We ran ωB97X-D3(BJ) on the reactant complex for MoOF4(g) + SiH3NHSiH3(g) → MoO(N(SiH3)2)F3(g) + HF(g) (singlet; second reactant: a molecular model of an imide bridge; surface modeled: silicon nitride) and found that its H–F distance (bond formed in the reaction) is 2.58 Å and its bond order (Mayer) of the H–F bond formed on going from reactants to products is 0.00.
When wurtzite ZnO with Si on 4.17% of the cation sites and compensating vacancies on 4.17% of the cation sites (stress-free, one quasi-random Zn44Si2O48 cell) is calculated with r2SCAN+rVV10, the mean Zn charge state from Bader partitioning, positive for electron loss is 1.29 e, the mean Si charge state from Bader partitioning, positive for electron loss is 3.30 e and the mean O charge state from Bader partitioning, positive for electron loss is -1.32 e.
When a free-standing rock-salt (Fm-3m) MgO(210) slab with 5 cation layers (bare surfaces) is calculated with LDA on r2SCAN+rVV10 geometries (remark: not checked against measurements), the γ_surf (mean of both faces) is 2.04 J/m^2, the energy relative to the bulk rock salt (Fm-3m) phase is 999.8 meV per cation and the vacuum-level difference ΔE_vac between the two sides (absolute value) is 0.00 eV.
We ran r2SCAN on HSE06 geometries on a N–C defect pair (N_Si–C_Si) in c-silicon (charge 0, spin 1/2, about C3v symmetry, nucleus: Si with 4 Si at 2.35 to 2.36 Å, 5.54 Å from the atom with the most spin, mean of 3 alike) (remark: sensitive to the k-mesh; rough, as it's sensitive to the k-mesh; the isotropic part lacks core polarization) and found that its isotropic part of the ²⁹Si hyperfine tensor is -6.31 MHz and its anisotropic part b of the silicon-29 hyperfine interaction (where A∥ = a + 2b) is -1.75 MHz.
When a vacancy–Al defect pair (V_N–Al_Si) in beta-silicon nitride (most favourable atomic arrangement for each defect charge) is calculated with HSE06 hybrid DFT (remark: not checked against measurements), the relaxation volume in charge state +2 with the Fermi level at the valence band maximum is 9.7 Å^3, the relaxation volume in charge state +2 with the Fermi level at the conduction band minimum is 14.1 Å^3, the ∂E^f/∂ε_biax, (001) plane, tensile ε > 0, q = +2, EF = VBM is -341 meV/%, the strain sensitivity of the defect formation energy under [100] uniaxial tensile stress, signed minimum over orientations (q = +2, Fermi level at VBM) is -134 meV/% and the max. dE_f/dε over orientations (uniaxial stress ∥ [100], tensile ε > 0, q = +2, EF = E_VBM) is -68 meV/%.
We ran r2SCAN-D4//PBE0-D3(BJ) on the gas-phase reaction Co(CO)2(NO)(N2) → Co(CO)(NO)(N2) + CO (remark: this method missed its lab check; the functionals disagree widely; the program warned about an electronic state) and found that its ΔH_diss(298 K) of the bond is 174.7 kJ mol⁻¹.
We ran ωB97M-V without VV10//ωB97X-D3(BJ) on gaseous InCl2(NHtBu) (name: (tert-butylamido)dichloroindium) and found that its dipole moment μ is 3.58 D.
When the reaction SiHCH3* → SiCH3* + H* on Si-terminated TaSi2(10-12) is calculated with harmonic transition-state theory on RPBE//rev-vdW-DF2, the log₁₀(k_−1/s⁻¹), reverse step, per site with θ = 1 for each reacting adsorbate, T = 300 °C is 11.1.
We ran HSE06 hybrid DFT on H_i near the a-Al2O3/a-In3GaZn2O8 interface (0.5 Å from interface 2 in a-Al2O3, bonded to 1 O for q = +1 and to 1 In + 1 Zn for q = -1) (remark: one site in one model; its depth differs with its charge; this method missed its lab check) and found that its effective Hubbard correlation energy U of the defect at charge 0 is -4.75 eV.
We ran r2SCAN-D4//ωB97X-D3(BJ) on the gas-phase reaction e + SiH3(OCH2CF3) → SiH2(OCH2CF3)⁺ + H + 2e with rearrangement of the fragment ion (remark: not checked against measurements) and found that its thermodynamic energy threshold E_thr at 0 K is 10.26 eV.
We ran r2SCAN+rVV10 on the reaction O-H* + TiCl4 → O-TiCl3* + HCl (first ligand exchange) on hydroxylated α-Al2O3(0001), with 15.3 bridging OH per nm² (1.37 nm² cell) and found that its zero-point correction to the activation barrier (from an intermediate) is -0.10 eV, its difference in zero-point energy between the transition state and the separated reactants is -0.13 eV, its zero-point correction to E_ads before reaction is -0.03 eV and its difference in zero-point energy between the separated products and the separated reactants (products minus reactants) is -0.14 eV.
When gaseous HNCO⁻ (doublet, anion of: isocyanic acid) is calculated with ωB97X-D3(BJ) (remark: the ion is at best metastable), the R_C–O is 1.225 Å, the R_C–N is 1.303 Å and the R_N–H is 1.014 Å.
We ran RPBE//r2SCAN+rVV10 on the ligand transfer O* + CF4 → O-CF3* + F*, which hands F to a top Mo atom (originally bonded to 6 O) on MoO3(010) (α phase, bare surface) (in-plane supercell area: 1.29 nm2) (remark: not checked against measurements; the slab may be too thin) and found that its energy barrier from the adsorbed state is 3.35 eV, its energy of the TS referenced to the separated reactants is 3.64 eV, its energy barrier for the back reaction is 2.32 eV and its overall barrier (largest rise from any state to a later one) is 3.64 eV.
We ran HSE06 (partly with r2SCAN force constants) + T-matrix and Boltzmann transport on a Ru dopant on a C site (Ru_C) in 4H-silicon carbide (4H polytype, quasi-cubic C site, charge q = 0, defect density 1 × 10²⁰ cm⁻³, orientation-averaged) (remark: the same calculation in r2SCAN missed its lab check; from a small supercell, whose images affect the defect strongly; rough, as it relaxed to another structure than r2SCAN's; that move may be an artifact of one k-point) and found that its drop in κ_lat at T = 300 K is 70 % and its 1/κ_defective − 1/κ_pristine at 300 K is 5.0 m K/kW.
We ran r2SCAN+rVV10 on COS on Ru(0001)-(1×1)-H with H in fcc hollow sites (not dissociated, surface concentration 0.99E14 cm-2) (remark: partly dissociated, with a bond stretched by over 18%; at best metastable, as a reacted form is lower in r2SCAN+rVV10) and found that its d_min(S_ads-Ru_surf) is 2.38 Å, its d_min(C_ads-Ru_surf) is 2.04 Å, its largest change in sulfur-carbon bond length on adsorption is 0.283 Å and its largest change in carbon-oxygen bond length on adsorption is 0.025 Å.
We ran scalar-relativistic r2SCAN on the isolated neutral Li–Cl diatomic system (lowest of the calculated electronic states) and found that its highest occupied one-electron energy level at an internuclear separation of 1.2 Å is -5.61 eV, its highest occupied one-electron energy level at an internuclear separation of 1.3 Å is -6.22 eV, its highest occupied one-electron energy level at an internuclear separation of 1.4 Å is -6.61 eV and its highest occupied one-electron energy level at an internuclear separation of 1.5 Å is -6.84 eV.
When a H–Si defect pair (H_i–Si_In) in bixbyite indium(III) oxide (space group Ia-3) (charge +2, C1 symmetry, local vibrational mode: the 7th highest of 7, mainly a stretch of O-Si) is calculated with r2SCAN meta-GGA (remark: its lab check passed, but had no case like this), the isotopic shift Δν in the harmonic approximation (³⁰Si relative to ²⁸Si at the Si atom of the defect) is -5.4 1/cm.
We ran DD-PBE0 on HSE06 geometries on a vacancy–vacancy defect pair (V_N–V_B) in boron nitride (space group F-43m) (charge +2, spin 1, about C3v symmetry, nucleus: N with 3 B at 1.52 to 1.53 Å, with the most spin, mean of 3 alike) and found that its isotropic part of the nitrogen-14 hyperfine tensor is 26.1 MHz, its b(¹⁴N) in A∥ = a + 2b is 14.5 MHz, its ¹⁴N nuclear quadrupole coupling constant is 1.86 MHz and its ∫(ρ↑ − ρ↓) dV over the atom's Voronoi cell is 0.541 electrons.
We ran ωB97X-V on the transition state of the gas-phase silylation MoCl5 + SiH4 → Mo(SiH3)Cl4 + HCl (doublet path) and found that its imaginary frequency magnitude is 638 1/cm, its Mo–H bond length (additional bond between the reactants) is 1.91 Å, its MBO(Mo–H) for the additional bond between reactants 1 and 2 is 0.23, its overall charge on the first reactant's atoms by Hirshfeld (stockholder) partitioning is -0.12 e and its net spin population on the first reactant fragment is 1.05.
When the N atom at the Σ3 twist boundary on the (110) plane of bcc Mo (0.84 nm² per solute atom) is calculated with RPBE (remark: the same calculation in r2SCAN missed its lab check), the solute trapping energy at the most stable trap site relative to an interstitial site in bulk Mo, negative if trapped is -1.26 eV.
We ran r2SCAN + a Boltzmann size-effect model on LiC6 (space group P6/mmm) ((10-11) top surface, current in that plane and perpendicular to [-12-10], single crystal with fully diffuse surfaces) (remark: not checked against measurements; its bulk resistivity comes from a calculation that missed its lab check) and found that its ρ(295 K) of a square wire, w = h = 5 nm is 72.5 μΩ·cm, its ρ(295 K) of a square wire, w = h = 10 nm is 41.0 μΩ·cm and its ρ(295 K) of a square wire, w = h = 20 nm is 24.9 μΩ·cm.
We ran LAK + Landauer transport on the asymmetrical (-1 1 11)/(-7 7 5) tilt grain boundary formed by a 55.9° relative rotation around [110] in the CsCl-type phase of RuAl (remark: the same calculation in r2SCAN missed its lab check on pure metals' clean boundaries; a form of nearly equal energy has another resistance) and found that its specific resistance is 1.27 fΩ m², its R̄ (incident from (-1 1 11) grain) is 61.0 %, its R̄ (incident from (-7 7 5) grain) is 64.2 % and its Landauer G/A is 0.4934 ×10¹⁵ S/m².
When the gas-phase dissociative ionization e⁻ + MoCpF → MoCp⁺ + F + 2 e⁻ is calculated with ωB97M-V//ωB97X-D3(BJ) (remark: not checked against measurements), the thermodynamic energy threshold E_thr at 0 K is 12.25 eV.
When gaseous LaS (name: lanthanum monosulfide) is calculated with ωB97M-V//ωB97X-D3(BJ), the E(cation, optimized) − E(cation, neutral geometry) is -0.06 eV and the energy of the optimised anion relative to the vertically formed anion is -0.02 eV.
We ran rev-vdW-DF2 on the decomposition of surface-bound CHCHCHCHCO to surface-bound CCHCHCHCO and hydrogen adatom on Rh(111) and found that its d(C–H) at the transition state for the bond being cleaved is 1.56 Å, its rigid-slab imaginary frequency at the first-order saddle point, given as a positive number is 772 1/cm, its transition-state net Bader charge of the adsorbate is -0.65 e and its zero-point energy correction to the forward activation energy is -0.15 eV.
We ran r2SCAN meta-GGA on K on Ga's site in wurtzite GaN (space group P63mc) (in its lowest form at each charge) (remark: not checked against measurements) and found that its P_min (q = -1, EF at VBM), lowest principal value of the elastic dipole tensor Pij (P > 0 for expansion) is 17.2 eV, its elastic dipole tensor, middle principal component, q = -1, EF at VBM, positive if the defect expands the lattice is 17.4 eV and its largest principal elastic dipole component, q = -1, Fermi level referenced to and set at the VBM (positive sign for lattice dilation) is 19.9 eV.
We ran harmonic transition-state theory on optB88-vdW//rev-vdW-DF2 on the reaction Ni(PF3)* → Ni* + PF3* on Ni/Si-terminated NiSi(111) (remark: the same calculation in rev-vdW-DF2 missed its lab check on barriers) and found that its log10 of the forward rate constant in s⁻¹ at 200 °C is 2.4, its log10 of the forward rate constant in s⁻¹ at 300 °C is 4.2, its log10 of the forward rate constant in s⁻¹ at 400 °C is 5.4 and its log₁₀(k_−1/s⁻¹), reverse step, per site with θ = 1 for each reacting adsorbate, T = 300 °C is 11.4.
We ran CCSD(T)//ωB97X-D3(BJ) on the gas-phase electron–CF2I collision process yielding the CFI⁺ fragment ion, a neutral F atom and 2 free electrons (remark: not checked against measurements) and found that its thermodynamic energy threshold E_thr at 0 K is 13.37 eV.
When the gas-phase dissociative electron attachment e⁻ + Sb(NMe2)3 → Sb(NMe2)2⁻ + NMe2 is calculated with ωB97M-V//ωB97X-D3(BJ) (remark: not checked against measurements), the thermodynamic energy threshold E_thr at 0 K is 1.20 eV.
When polar orthorhombic (Pca21) Hf0.5Zr0.5O2 with Sc on 6.25% of the cation sites and compensating vacancies on 1.56% of the O sites ((111) film at 0% biaxial strain, one quasi-random Hf15Zr15Sc2O63 cell) is calculated with r2SCAN+rVV10, the average dynamical charge of Sc, Born (transverse) is 3.92 e, the average dynamical charge of Hf, Born (transverse) is 5.21 e, the average dynamical charge of Zr, Born (transverse) is 5.30 e and the average dynamical charge of O, Born (transverse) is -2.63 e.
When the removal of one surface atom as GeH(g) on initially bare Si0.5Ge0.5(100), with buckled dimers (p(2×2)), after adsorbing 0.8 HF per nm² (1.23 nm² cell) is calculated with HSE06//r2SCAN+rVV10 (remark: not checked against measurements; an upper bound; one random arrangement of the alloy), the lowest removal energy found among the sites, with any ligands supplied by the surface is 5.44 eV.
When the gas-phase dissociative electron attachment e⁻ + ZrCp(OH) → Zr(OH)⁻ + Cp is calculated with r2SCAN-D4//ωB97X-D3(BJ) (remark: not checked against measurements), the thermodynamic energy threshold E_thr at 0 K is 4.02 eV.